orthorhombic Fe3CoNi4B4 in Aem2, No. 39 | r²SCAN (remark: the magnetic order is undecided) | net spin moment 0.77 Bohr magnetons per atom
tetragonal ScNbCu2Al2 in I-42d, No. 122 | r²SCAN | atomic volume 17.2 Å^3/atom
TbCoIn2 in Pmma, double counting: fixed, bands: pbesol, kelvin: 600 | PBEsol+DMFT at 600 K with a fixed double counting, paramagnetic (remark: 4f levels left out; 4f moments left out) | band gap of the paramagnetic state from DMFT 0.0 eV | DMFT mass enhancement 2.22 | linear specific-heat coefficient γ (DMFT, per f.u.) 33.1 mJ/(mol K²) | maximum persistent local moment μ_loc (one Cartesian component, paramagnetic DMFT) 0.92 Bohr magnetons | maximum root-mean-square z component of the instantaneous local moment in DMFT 1.64 Bohr magnetons
cubic Nb4Fe3Ge in Im-3m, No. 229, double counting: fixed, bands: r2scan, kelvin: 600 | r2SCAN+DMFT at 600 K with a fixed double counting, paramagnetic | band gap of the paramagnetic state from DMFT 0.0 eV | maximum persistent local moment μ_loc (one Cartesian component, paramagnetic DMFT) 1.60 Bohr magnetons | maximum root-mean-square z component of the instantaneous local moment in DMFT 2.14 Bohr magnetons
chalcopyrite CdSnSb2, (213)-oriented surface | r2SCAN+rVV10 | surface energy γ 0.61 J m⁻²
Mg6CrO7 in C2/m | r²SCAN | bulk modulus 165 GPa
Rb3PdO2 in P41212 | r²SCAN (remark: the magnetic order is undecided) | net spin moment 0.17 Bohr magnetons per atom
Ga2MoO6 in Pbcn | r²SCAN | theoretical smallest valence-to-conduction band separation at the same k-point 1.76 eV